Si₀.₅Ge₀.₅(100)-(2×1) slab with one H adsorbed on each atom of the surface dimers, reaction Ge-H* + PH2(tBu) → Ge-PH2* + isobutane (PH2(tBu) = (tert-butyl)phosphine), 1.22 nm² supercell
functional: r²SCAN+rVV10
remark: a structure isn't fully relaxed; one random arrangement of the alloy
dTS(H–C) of the bond formed in the reaction: 1.64 Å
dTS(P–Ge) of the bond formed in the reaction: 2.85 Å
Ge–H separation at the saddle point for the bond that breaks: 1.71 Å
P–C separation at the saddle point for the bond that breaks: 2.65 Å
lower limit of the transition-state imaginary frequency: 946 cm-1

dimerized Si(100)-(2×1) slab bearing one OH per dimer along one side of the row and one H per dimer along the other, reaction O-H* + RuCp2 → O-Ru(C5H5)* + CpH (RuCp2 = bis(cyclopentadienyl)ruthenium), 1.18 nm² supercell
functional: r²SCAN+rVV10
dTS(H–C) of the bond formed in the reaction: 1.31 Å
dTS(Ru–O) of the bond formed in the reaction: 2.14 Å
O–H separation at the saddle point for the bond that breaks: 1.29 Å
Ru-C interatomic distance at the TS geometry (min. of 5 bonds broken in the reaction): 2.16 Å
longest of the 5 scissile Ru–C bond lengths in the TS geometry: 2.95 Å
lower limit of the transition-state imaginary frequency: 1054 cm-1